Computed values

formula	symmetry	case	functional	remark	result
monoclinic AgInTeS(11-1) surface	No. 9	top layer Ag, then S, from the bulk band edges	HSE06	-	valence band maximum below the vacuum level 6.0 eV
diamond-cubic germanium	-	substitutional nickel (NiGe)	r²SCAN with HSE06 band edges	further charges may be stable	300 K emission peak width (FWHM) for capture of a CBM electron by the 0 charge state 0.21 eV